First-principles data

With rev-vdW-DF2, we obtain for β-indium(II) selenide (space group P63/mmc) (remark: doubtful: the gap is so narrow that the bands may be inverted) a conduction-band effective mass of 0.05 m_0. Experiment gives InSe (phase not stated) an electron mass of 0.143 m_e.
Calculations on the LaRhPdGa2(1 0 0) surface (space group P4/nmm) (4.3 Å thick layer) with r²SCAN yield a nearest-neighbor distance averaged over all atoms of 2.496 Å, a film thickness (nucleus to nucleus) of 3.160 Å and a smallest interatomic separation of 2.470 Å.
With PBEsol+SOC, we obtain for Pd-site Fe (Fe_Pd) in BaLa2PdO5 (space group P4/mbm) (on 1 of 4 sublattice sites) a total spin magnetic moment of the cell of 2.005 Bohr magnetons, a maximum spin magnetic moment on a single atom of 1.917 Bohr magnetons and a maximum absolute local orbital moment of 0.219 Bohr magnetons.
Calculations on LiMgH3 (space group R-3) with PBEsol yield an incompressibility of 38 GPa.
With PBEsol+DMFT, we obtain for Tl substituting for Al (12-fold site) in Fe5Al8 (space group I-43m) (1 in 16) a largest local d moment surviving at long times in the paramagnet of 1.412 Bohr magnetons and a largest instantaneous d-shell magnetic moment of 2.106 Bohr magnetons.
Calculations on Ga substituting for Si in HfWSi (space group Pnma) (1 in 8) with r²SCAN yield a unit-cell parameter a of 6.924 Å, a unit-cell parameter b of 3.498 Å, a lattice parameter c of 8.193 Å, a mean dopant-site bond length (CN = 9) of 2.710 Å and a lattice volume change on a per-atom basis of 0.568 %.
Calculations on the Ni8InSn2(0 0 1) surface (space group Immm) (5.5 Å thick layer) with HISS (remark: doubtful: it includes the strain energy of another functional's geometry) yield an E_surf of 1.88 J m-2.
Calculations on the La2AgCu(1 0 0) surface (space group Pmn21) (9.4 Å thick layer) with PBEsol yield an E_surf of 1.01 J m-2.